Calculated properties

Formula & Symmetry & System & Method & Result \\
\hline
NbMoCdC & P3̄m1 & - & PBEsol+DMFT & highest long-lived on-site d-electron moment in the paramagnetic (PM) phase 0.141 μ_B; largest instantaneous d-shell moment m_inst 1.761 μ_B; ratio of the quasiparticle effective mass to the band mass 1.111 \\
LiSmPd₂P₂ & P3̄m1 & - & PBEsol+DMFT & highest long-lived on-site d-electron moment in the paramagnetic (PM) phase 0.021 μ_B; largest instantaneous d-shell moment m_inst 0.762 μ_B; ratio of the quasiparticle effective mass to the band mass 1.018 \\
Mn₄Al & I4/m & - & PBEsol+DMFT & highest long-lived on-site d-electron moment in the paramagnetic (PM) phase 0.675 μ_B; largest instantaneous d-shell moment m_inst 2.096 μ_B; ratio of the quasiparticle effective mass to the band mass 1.790 \\
CoNi₄Ag₃ & P4mm & +3% biaxial strain in the (100) plane & PBEsol+DMFT & highest long-lived on-site d-electron moment in the paramagnetic (PM) phase 1.587 μ_B; largest instantaneous d-shell moment m_inst 1.842 μ_B \\
Ni3Se4 & Fd-3m & +1.5% biaxial strain in the (001) plane & PBEsol+DMFT & highest long-lived on-site d-electron moment in the paramagnetic (PM) phase 0.130 μ_B; largest instantaneous d-shell moment m_inst 1.095 μ_B; ratio of the quasiparticle effective mass to the band mass 1.306 \\
ZrMnO4 & P21/c & - & PBEsol+DMFT & highest long-lived on-site d-electron moment in the paramagnetic (PM) phase 2.971 μ_B; largest instantaneous d-shell moment m_inst 3.170 μ_B \\
TiSn₃Se₈ & - & 2D sheet & PBEsol+DMFT & highest long-lived on-site d-electron moment in the paramagnetic (PM) phase 0.000 μ_B; largest instantaneous d-shell moment m_inst 1.428 μ_B; ratio of the quasiparticle effective mass to the band mass 1.020 \\
NbVBr₆ & Fm3̄m & at 1 GPa & PBEsol+DMFT & highest long-lived on-site d-electron moment in the paramagnetic (PM) phase 2.923 μ_B; largest instantaneous d-shell moment m_inst 3.033 μ_B \\